Computed values

## SiH3N(CH3)2* dissociation to N(CH3)2* and SiH3* on the Si-terminated Mo3Si(110) surface at a precoverage of 8.9 Cl nm⁻², cell cross-section 1.35 nm^2
harmonic transition-state theory on optB88-vdW//rev-vdW-DF2 results
remark: the same calculation in rev-vdW-DF2 missed its lab check on clean surfaces' barriers; the surface itself rearranges; the layer rearranges into a higher form than its reference, and a lower one may exist; may be too fast, as any rise to the separated fragments isn't counted
log10 of the forward rate coefficient in s⁻¹ at 200 °C: -23.8
log10 of the forward rate coefficient in s⁻¹ at 300 °C: -17.9
log10 of the forward rate coefficient in s⁻¹ at 400 °C: -13.8
log10 of the reactive uptake coefficient at 300 °C, excluding site blocking by the layer: -29.8

## Mo5Si3(110), Si-terminated: cyclo[CCCHCHCHCH]* → CCHCHCHCHC*
harmonic transition-state theory on rev-vdW-DF2 results
remark: this method missed its lab check on barriers
log10 of the forward rate coefficient in s⁻¹ at 200 °C: -1.5
log10 of the forward rate coefficient in s⁻¹ at 300 °C: 1.1
log10 of the forward rate coefficient in s⁻¹ at 400 °C: 3.0
log10(k_rev/s⁻¹) at 300 °C: 6.6

## reaction Rh(acac)(CO)2* + O* → Rh(CO)2* + CH3C(O)2CHC(CH3)O* on Rh(211) precovered with 7.9 O per nm², 1.78 nm² cell, acac: acetylacetonate
harmonic transition-state theory on rev-vdW-DF2 results
remark: this method missed its lab check on clean surfaces' barriers; the surface itself rearranges; the layer rearranges into a higher form than its reference, and a lower one may exist; the barrier may be too low, as DFT didn't follow the whole path; DFT didn't follow the whole path; may be too fast, as any rise to the separated fragments isn't counted
log10 of the forward reaction rate per site in s⁻¹ at unit coverages and 200 °C: -0.1
log10 of the forward reaction rate per site in s⁻¹ at unit coverages and 300 °C: 1.9
log10 of the forward reaction rate per site in s⁻¹ at unit coverages and 400 °C: 3.3

## conversion of surface-bound cyclo[CCCH2CH2CHCHCH2CH2] to cyclo[CCCH2CH2CCHCH2CH2] by O adatoms, with OH* as co-product, on Ir(100)
harmonic transition-state theory on optB88-vdW//rev-vdW-DF2 results
remark: the same calculation in rev-vdW-DF2 missed its lab check on barriers
log10 of the forward reaction rate per site in s⁻¹ at unit coverages and 200 °C: 2.4
log10 of the forward reaction rate per site in s⁻¹ at unit coverages and 300 °C: 4.3
log10 of the forward reaction rate per site in s⁻¹ at unit coverages and 400 °C: 5.5
log10 of the reverse rate constant in s⁻¹ at 300 °C, per site at unit coverages: 0.5

## H elimination from adsorbed CoH(PF3)4 to adsorbed Co(PF3)4 on Si-terminated CoSi2(111) already carrying 8.1 H/nm², cell cross-section 1.49 nm^2
harmonic transition-state theory on r2SCAN+rVV10//rev-vdW-DF2 results
remark: the same calculation in rev-vdW-DF2 missed its lab check on clean surfaces' barriers; the layer has a lower arrangement that the search missed; may be too fast, as any rise to the separated fragments isn't counted
log10 of the forward rate coefficient in s⁻¹ at 200 °C: 8.8
log10 of the forward rate coefficient in s⁻¹ at 300 °C: 9.6
log10 of the forward rate coefficient in s⁻¹ at 400 °C: 10.1
log10 of the reactive uptake coefficient at 300 °C, excluding site blocking by the layer: -2.1

## the reaction Cu(CF3C(O)CC(CF3)O)(cod)* → Cu(cod)* + CF3C(O)CC(CF3)O* on Al/Cu-terminated θ-CuAl2(101), cod: 1,5-cyclooctadiene
harmonic transition-state theory on rev-vdW-DF2 results
remark: this method missed its lab check on barriers; the saddle has no imaginary mode on a rigid slab
log10 of the forward rate coefficient in s⁻¹ at 200 °C: 10.1
log10 of the forward rate coefficient in s⁻¹ at 300 °C: 10.5
log10 of the forward rate coefficient in s⁻¹ at 400 °C: 10.8
log10 of the reverse rate constant in s⁻¹ at 300 °C, per site at unit coverages: 3.0

## reaction Ni(iPr-amd)2* → Ni(CH3CH(CH3)NC(CH2)NCH(CH3)CH3)(iPr-amd)* + H* on Ni/Si-terminated NiSi(111) precovered with 1.3 N(CH3)2 per nm², 1.54 nm² cell, iPr-amd: N,N'-diisopropylacetamidinate
harmonic transition-state theory on RPBE//rev-vdW-DF2 results
remark: the layer rearranges into a higher form than its reference, and a lower one may exist; may be too fast, as any rise to the separated fragments isn't counted; the reactant is unbound in this method, so this means little
log10 of the forward rate coefficient in s⁻¹ at 200 °C: -0.3
log10 of the forward rate coefficient in s⁻¹ at 300 °C: 1.9
log10 of the forward rate coefficient in s⁻¹ at 400 °C: 3.5

## the reaction Mo(C6H6)2* → Mo(C6H6)* + C6H6* on Mo(321)
harmonic transition-state theory on rev-vdW-DF2 results
remark: this method missed its lab check on barriers; an adsorbate's ring lies on the surface, and has nearly left its metal; close to its periodic image, so may depend on the cell's size; the barrier may be too low, as DFT didn't follow the whole path; DFT didn't follow the whole path; an earlier saddle may be higher
log10 of the forward rate coefficient in s⁻¹ at 200 °C: 11.2
log10 of the forward rate coefficient in s⁻¹ at 300 °C: 11.5
log10 of the forward rate coefficient in s⁻¹ at 400 °C: 11.7
log10 of the reverse rate constant in s⁻¹ at 300 °C, per site at unit coverages: 5.5

## elementary step SiCl2CH3* → CH3* + SiCl2* over Mo/Si-terminated MoSi2(110) (tetragonal phase)
harmonic transition-state theory on optB88-vdW//rev-vdW-DF2 results
remark: the same calculation in rev-vdW-DF2 missed its lab check on barriers
log10 of the forward rate coefficient in s⁻¹ at 200 °C: -2.1
log10 of the forward rate coefficient in s⁻¹ at 300 °C: 0.5
log10 of the forward rate coefficient in s⁻¹ at 400 °C: 2.4
log10 of the reverse rate constant in s⁻¹ at 300 °C, per site at unit coverages: 6.7

## the reaction Ti(CH2)(CH3)Cp2* → Ti(CH3)Cp2* + CH2* on Si-terminated TiSi(210) (axes b < c < a)
harmonic transition-state theory on rev-vdW-DF2 results
remark: this method missed its lab check on barriers
log10 of the forward rate coefficient in s⁻¹ at 200 °C: 5.4
log10 of the forward rate coefficient in s⁻¹ at 300 °C: 6.8
log10 of the forward rate coefficient in s⁻¹ at 400 °C: 7.8
log10 of the reverse rate constant in s⁻¹ at 300 °C, per site at unit coverages: 5.2

## TiF3* → TiF2* + F* on the Si/Ti-terminated C54-TiSi2(131) surface (lattice parameters a < b < c)
harmonic transition-state theory on rev-vdW-DF2 results
remark: this method missed its lab check on barriers
log10 of the forward rate coefficient in s⁻¹ at 200 °C: 1.6
log10 of the forward rate coefficient in s⁻¹ at 300 °C: 3.5
log10 of the forward rate coefficient in s⁻¹ at 400 °C: 4.9
log10 of the reverse rate constant in s⁻¹ at 300 °C, per site at unit coverages: 3.3

## reaction Ru(acac)2(CO)2* → Ru(CH3C(O)CHC(CH2)O)(acac)(CO)2* + H* on Ru(0001) precovered with 15.7 Zn per nm², 1.59 nm² cell, acac: acetylacetonate
harmonic transition-state theory on r2SCAN+rVV10//rev-vdW-DF2 results
remark: the same calculation in rev-vdW-DF2 missed its lab check on clean surfaces' barriers; may be too fast, as any rise to the separated fragments isn't counted
log10 of the forward rate coefficient in s⁻¹ at 200 °C: -0.3
log10 of the forward rate coefficient in s⁻¹ at 300 °C: 1.8
log10 of the forward rate coefficient in s⁻¹ at 400 °C: 3.4
log10 of the reactive sticking coefficient at 300 °C: -11.3

## N atom transfer from adsorbed CH2N(CH2)CH2CH2N to the Al-terminated Ni2Al3(10-11) surface, leaving CH2CH2N(CH2)CH2*
harmonic transition-state theory on rev-vdW-DF2 results
remark: this method missed its lab check on barriers
log10 of the forward rate coefficient in s⁻¹ at 200 °C: 0.1
log10 of the forward rate coefficient in s⁻¹ at 300 °C: 2.5
log10 of the forward rate coefficient in s⁻¹ at 400 °C: 4.1
log10 of the reverse rate constant in s⁻¹ at 300 °C, per site at unit coverages: -4.6

## reaction Cu(P(CH3)3)(Cp)* + H* → Cu(P(CH3)3)* + CpH* on Al/Cu-terminated η2-CuAl(001) (axes b < c < a)
harmonic transition-state theory on r2SCAN+rVV10//rev-vdW-DF2 results
remark: the same calculation in rev-vdW-DF2 missed its lab check on barriers; the saddle is only one stage's, and another may be higher; DFT didn't follow the whole path
log10 of the forward reaction rate per site in s⁻¹ at unit coverages and 200 °C: 5.5
log10 of the forward reaction rate per site in s⁻¹ at unit coverages and 300 °C: 6.7
log10 of the forward reaction rate per site in s⁻¹ at unit coverages and 400 °C: 7.6
log10 of the reverse rate constant in s⁻¹ at 300 °C, per site at unit coverages: 0.2

## AlH2(N(CH3)3)(a) → AlH(N(CH3)3)(a) + H(a) on NiAl (100) with Al termination
harmonic transition-state theory on RPBE//rev-vdW-DF2 results
log10 of the forward rate coefficient in s⁻¹ at 200 °C: 10.6
log10 of the forward rate coefficient in s⁻¹ at 300 °C: 11.1
log10 of the forward rate coefficient in s⁻¹ at 400 °C: 11.4
log10 of the reverse rate constant in s⁻¹ at 300 °C, per site at unit coverages: 8.4

## reaction TaCp(NH)* → Ta(NH)* + (Cp)* on N-terminated ε-TaN(10-11)
harmonic transition-state theory on RPBE//rev-vdW-DF2 results
remark: the saddle has no imaginary mode on a rigid slab; a much lower path may exist
log10 of the forward rate coefficient in s⁻¹ at 200 °C: -19.8
log10 of the forward rate coefficient in s⁻¹ at 300 °C: -14.3
log10 of the forward rate coefficient in s⁻¹ at 400 °C: -10.4
log10 of the reverse rate constant in s⁻¹ at 300 °C, per site at unit coverages: -2.7

## Pt–CH2CHCH2 bond cleavage in adsorbed Pt(CH2CHCH2), giving Pt* + CH2CHCH2*, on Pt(111)
harmonic transition-state theory on r2SCAN+rVV10//rev-vdW-DF2 results
remark: the same calculation in rev-vdW-DF2 missed its lab check on barriers
log10 of the forward rate coefficient in s⁻¹ at 200 °C: 5.9
log10 of the forward rate coefficient in s⁻¹ at 300 °C: 7.0
log10 of the forward rate coefficient in s⁻¹ at 400 °C: 7.8
log10 of the reverse rate constant in s⁻¹ at 300 °C, per site at unit coverages: 9.7

## the reaction RuH(PF3)4* → RuH(PF3)3* + PF3* on Al/Ru-terminated RuAl(110)
harmonic transition-state theory on RPBE//rev-vdW-DF2 results
remark: a lower path, on which other bonds change too, may exist
log10 of the forward rate coefficient in s⁻¹ at 200 °C: 11.4
log10 of the forward rate coefficient in s⁻¹ at 300 °C: 11.8
log10 of the forward rate coefficient in s⁻¹ at 400 °C: 12.1
log10 of the reverse rate constant in s⁻¹ at 300 °C, per site at unit coverages: -3.8

## the reaction SiH2I2* → SiHI2* + H* on Si-terminated NiSi2(111) precovered with 1.7 PF3 per nm², 1.15 nm² cell
harmonic transition-state theory on r2SCAN+rVV10//rev-vdW-DF2 results
remark: the same calculation in rev-vdW-DF2 missed its lab check on clean surfaces' barriers; an adsorbed state may be short-lived
log10 of the forward rate coefficient in s⁻¹ at 200 °C: 7.3
log10 of the forward rate coefficient in s⁻¹ at 300 °C: 8.2
log10 of the forward rate coefficient in s⁻¹ at 400 °C: 8.9
log10 of the reverse rate constant in s⁻¹ at 300 °C, per site at unit coverages: -2.3

## surface reaction cyclo[CH(SiI)CHCHCHCH](ads) → Cp(ads) + SiI(ads) on Si-terminated HfSi(210) (b < c < a setting)
harmonic transition-state theory on RPBE//rev-vdW-DF2 results
remark: the saddle has no imaginary mode on a rigid slab
log10 of the forward rate coefficient in s⁻¹ at 200 °C: 5.6
log10 of the forward rate coefficient in s⁻¹ at 300 °C: 6.7
log10 of the forward rate coefficient in s⁻¹ at 400 °C: 7.5
log10 of the reverse rate constant in s⁻¹ at 300 °C, per site at unit coverages: 4.6

## SiH3N(CH3)2* → N(CH3)2* + SiH3* on Si-terminated NbSi2(10-12) with 13.7 preadsorbed Si atoms/nm², cell cross-section 1.53 nm^2
harmonic transition-state theory on rev-vdW-DF2 results
remark: this method missed its lab check on clean surfaces' barriers; the surface itself rearranges; the layer has a lower arrangement that the search missed
log10 of the forward rate coefficient in s⁻¹ at 200 °C: 6.9
log10 of the forward rate coefficient in s⁻¹ at 300 °C: 7.8
log10 of the forward rate coefficient in s⁻¹ at 400 °C: 8.5

## elementary step WOF* → WF* + O* on the Si termination of tetragonal WSi2(112) at 9.6 nm⁻² F precoverage, cell cross-section 1.24 nm^2
harmonic transition-state theory on rev-vdW-DF2 results
remark: this method missed its lab check on clean surfaces' barriers; the surface itself rearranges; the layer rearranges into a higher form than its reference, and a lower one may exist; the barrier may be too high, as the path starts above the reactants' lowest state; may include a further rebuilding of the surface
log10 of the forward rate coefficient in s⁻¹ at 200 °C: -4.6
log10 of the forward rate coefficient in s⁻¹ at 300 °C: -1.5
log10 of the forward rate coefficient in s⁻¹ at 400 °C: 0.7

## the reaction TaF5* → TaF4* + F* on Al-terminated Al3Ta(110) precovered with 17.9 Ta per nm², 1.4 nm² cell
harmonic transition-state theory on RPBE//rev-vdW-DF2 results
remark: an adsorbed state may be short-lived; it may split as it lands; may be too fast, as any rise to the separated fragments isn't counted
log10 of the forward rate coefficient in s⁻¹ at 200 °C: 11.5
log10 of the forward rate coefficient in s⁻¹ at 300 °C: 11.7
log10 of the forward rate coefficient in s⁻¹ at 400 °C: 11.9

## decomposition of chemisorbed or physisorbed SiClI2 to surface-bound SiClI and I on Si/Ti-terminated Ti5Si3(0001)
harmonic transition-state theory on optB88-vdW//rev-vdW-DF2 results
remark: the same calculation in rev-vdW-DF2 missed its lab check on barriers; the program warned about an electronic state
log10 of the forward rate coefficient in s⁻¹ at 200 °C: 6.6
log10 of the forward rate coefficient in s⁻¹ at 300 °C: 7.6
log10 of the forward rate coefficient in s⁻¹ at 400 °C: 8.4
log10 of the reverse rate constant in s⁻¹ at 300 °C, per site at unit coverages: -5.2

## Al(CH3)3Br* + ZrBr3* → Al(CH3)2Br* + Zr(CH3)Br3* over Al-terminated ZrAl3(110) in the D0_23 structure
harmonic transition-state theory on rev-vdW-DF2 results
remark: this method missed its lab check on barriers; the saddle is only one stage's, and another may be higher; DFT didn't follow the whole path
log10 of the forward reaction rate per site in s⁻¹ at unit coverages and 200 °C: 9.0
log10 of the forward reaction rate per site in s⁻¹ at unit coverages and 300 °C: 9.3
log10 of the forward reaction rate per site in s⁻¹ at unit coverages and 400 °C: 9.6
log10 of the reverse rate constant in s⁻¹ at 300 °C, per site at unit coverages: 2.4

## the reaction Mo(NH3)I2* → Mo(NH3)I* + I* on Mo/N-terminated β-Mo2N(001)
harmonic transition-state theory on rev-vdW-DF2 results
remark: this method missed its lab check on barriers; the saddle has no imaginary mode on a rigid slab; the saddle is mainly another motion than the bond's breaking
log10 of the forward rate coefficient in s⁻¹ at 200 °C: 12.5
log10 of the forward rate coefficient in s⁻¹ at 300 °C: 12.5
log10 of the forward rate coefficient in s⁻¹ at 400 °C: 12.5
log10 of the reverse rate constant in s⁻¹ at 300 °C, per site at unit coverages: 8.8